Crystal  Space group  Case  Theory  Remark  Result
Mo₄InGeC₂  P6̄m2, No. 187  chlorine substitutional on carbon, 1/8 substitution  PET-OMat-S (machine-learned potential)  -  energy of substitution 3.07 eV
Hf4CuGa  P4/mcc  (101) surface, 6.1 Å film  HSE06  -  theoretical band gap 0.00 eV
MgAu5Bi  P4/mmm  Li substituting for Au (12-fold site), 1 in 20  r2SCAN  -  energy of substitution -0.75 eV
Sr₂RhAuN  P4/mmm, No. 123  -  r2SCAN  -  unit-cell parameter a 5.379 Å; cell length c 3.785 Å; ρ_calc 7.416 g cm⁻³; average distance from each atom to its closest neighbor 2.491 Å; mean nearest-neighbour (NN) distance of nitrogen for a coordination number of 2 1.892 Å
InAl₅P₂BiAs₃  P1, No. 1  -  M06-2X  -  theoretical band gap 3.49 eV
ordered Zn₀.₄Hg₀.₆Se₀.₄Te₀.₆  Cm, No. 8  -  optB88-vdW  doubtful: it includes the strain energy of another functional's geometry  enthalpy of mixing ΔH_mix from the Imm2 end members Zn₅Se₂Te₃ and Hg₅Se₂Te₃ -3.120 meV/atom
Cs₂CdSbH  P2₁/m, No. 11  -  PBEsol  -  unit-cell parameter a 7.830 Å; b lattice parameter 4.739 Å; cell length c 10.49 Å; ρ_calc 4.522 g cm⁻³; average distance from each atom to its closest neighbor 2.589 Å; angle between the a and c axes of the conventional cell 109.0 deg
FrSrF₃  Pm3̄m, No. 221  -  r2SCAN  -  unit-cell parameter a 4.788 Å
Y₂PbTe₄  P1̄, No. 2  neutral interstitial hydrogen atom, 35-atom supercell, elemental reference states  HSE06  doubtful: it includes the strain energy of another functional's geometry  E_f 1.70 eV
2H-YCuO₂  -  cerium substitutional on yttrium, 1/8 substitution  PBEsol  doubtful  energy of substitution 1.04 eV
Y₃Sc₄AlN₈  P2, No. 3  neutral missing nitrogen atom (next to 1 Al, 4 Sc and 1 Y), 32-atom supercell, elemental reference states  WC  doubtful: it includes the strain energy of another functional's geometry  E_f 3.63 eV
Sc₃Ru₂Ir  P3̄m1, No. 164  (101̄0) surface plane, 11.7 Å slab  r²SCAN+SOC  -  WF 3.73 eV
ScHfAu4  P4/mmm  (110) surface, 5.0 Å film  r²SCAN+D3(BJ)  -  WF 4.40 eV
EuZn₂Sn₂  P4/nmm, No. 129  (100) surface plane, 4.5 Å slab  r2SCAN  -  net magnetic moment μ 1.39 μB per atom
ordered VSnS₂.₅Se₁.₅  Pm, No. 6  chlorine substitutional on selenium (site 2 of 3), 1/6 substitution  PBEsol+DMFT  -  maximum dynamically screened moment of a d shell in the paramagnetic state 1.545 Bohr magnetons; maximum instantaneous local moment of a d shell 2.209 Bohr magnetons
NiCo₂Se₄  C2/m, No. 12  (010) surface plane, 8.9 Å slab  optPBE-vdW  -  density of states N(E) averaged over approximately EF ± 0.2 eV 0.666 states/eV per atom
BaGaAl  P3m1, No. 156  neutral missing aluminum atom, periodic cell with 54 atoms  PBEsol  -  density of states N(E) averaged over approximately EF ± 0.4 eV 0.709 states/eV per atom
YIn₃N₄  Pm3̄m, No. 221  carbon substitutional on nitrogen (next to 6 In), x_C = 25%  LDA  -  density of states N(E) averaged over approximately EF ± 0.4 eV 0.395 states/eV per atom
ordered In₀.₁₂₅Ga₀.₃₇₅Al₀.₅As  Cm, No. 8  germanium substitutional on arsenic (site 5 of 8), 1/24 substitution  r2SCAN  doubtful  energy of substitution 2.04 eV
Ru₃Co₃CuNi  Pmm2, No. 25  -  r2SCAN  doubtful  enthalpy of mixing ΔH_mix from the Pmm2 end members Ru₃Co₃Cu₂ and Ru₃Co₃Ni₂ 5.195 meV/atom
SnTaVS₆  Cm, No. 8  -  LDA  -  net magnetic moment μ 0.16 μB per atom
half-Heusler TaCoSn  F4̄3m, No. 216  (110) surface plane, 4.2 Å slab  PET-OMat-S (machine-learned potential)  -  surface energy per unit area 1.84 J/m^2
RbVN₂  Fd3̄m, No. 227  -  vdW-DF3-opt1  -  ΔHf -0.99 eV per atom
rhombohedral CaC₆  -  (101̄0) surface plane, 5.0 Å slab  PBEsol  doubtful  density of states N(E) averaged over approximately EF ± 0.2 eV 0.275 states/eV per atom